First-principles data

Mg4RhAg (P4/mmm), at 3 GPa / HISS+SOC / density of states N(E) averaged over approximately E_F ± 0.2 eV: 0.214 states/eV per atom
Al2AsIn2N3 (Pm, #6) / HSE12s / density of states N(E) averaged over approximately E_F ± 0.4 eV: 0.086 states/eV per atom